| formula | space group | functional | electron Frohlich coupling | electron polaron binding [meV] | electron polaron mass [m_e] | mean longitudinal polar phonon [meV] |
|---|---|---|---|---|---|---|
| KLiO | Cmce, #64 | r2SCAN meta-GGA | 2.99 | 141 | 0.89 | 45 |